Simulation summary

* TaWN (tantalum tungsten nitride) [P3m1], (11-20)-oriented surface, 7.6 Å slab: PBEsol surface energy γ 2.64 J m-2
* AgCrTe2 (silver chromium telluride) [R-3m], (10-10)-oriented surface, 3.4 Å slab: WC (remark: doubtful: it includes the strain energy of another functional's geometry) surface energy γ 0.60 J m-2
* PtNi3Al4 intermetallic [I4/mmm], (100)-oriented surface, 6.2 Å slab: HSE06 (remark: doubtful: it includes the strain energy of another functional's geometry) surface energy γ 1.58 J m-2
* titanium orthosilicate (TiSiO4) [P-42_1m], (100)-oriented surface, 4.4 Å slab: r²SCAN surface energy γ 0.85 J m-2
* Pd4AuIn intermetallic [C2/m], (010)-oriented surface, 7.8 Å slab: r²SCAN+SOC (remark: doubtful: it includes the strain energy of another functional's geometry) surface energy γ 1.55 J m-2
* strontium titanium trioxide (SrTiO3) [R-3], (11-20)-oriented surface, 5.4 Å slab: r²SCAN surface energy γ 0.70 J m-2
* Zr2Ni2In intermetallic [Cmmm], (110)-oriented surface, 15.0 Å slab: PBEsol surface energy γ 2.10 J m-2
* Sc2TaNbGe2 (scandium tantalum niobium germanide) [P-4m2], (001)-oriented surface, 14.7 Å slab: HSE06 (remark: doubtful: it includes the strain energy of another functional's geometry) surface energy γ 1.11 J m-2
* Hf2NbC3 (hafnium niobium carbide) [P-3m1], (10-10)-oriented surface, 5.6 Å slab: HSE06 (remark: doubtful: it includes the strain energy of another functional's geometry) surface energy γ 3.69 J m-2
* dihafnium silicide (Hf2Si) [P-62m], (10-10)-oriented surface, 12.5 Å slab: HSEsol (remark: doubtful: it includes the strain energy of another functional's geometry) surface energy γ 2.45 J m-2
* Cd2ZnSeTe2 [Cmc21], (100) surface, 13.2 Å film: Stillinger-Weber (force field) surface energy γ 0.63 J m-2
* YbAuSb (ytterbium gold antimonide) [P6_3mc], (10-10)-oriented surface, 8.1 Å slab: SevenNet-l3i5 (machine-learned potential) surface energy γ 0.66 J m-2
* ordered Ga0.6Al0.4P(100) surface [C2], 17.2 Å slab: r²SCAN+D3(BJ) (remark: doubtful: it includes the strain energy of another functional's geometry) surface energy γ 1.64 J m-2
* La2Pd6Al intermetallic [P-3m1], (10-10)-oriented surface, 9.9 Å slab: HSE06 (remark: doubtful: it includes the strain energy of another functional's geometry) surface energy γ 1.29 J m-2
* CsFeGaF6 (cesium iron gallium fluoride) [P312], (11-20)-oriented surface, 10.8 Å slab: PET-OMat-S (machine-learned potential) surface energy γ 0.33 J m-2
* marcasite-type nickel diselenide(001) surface, 9.1 Å slab: PET-OMat-S (machine-learned potential) surface energy γ 0.44 J m-2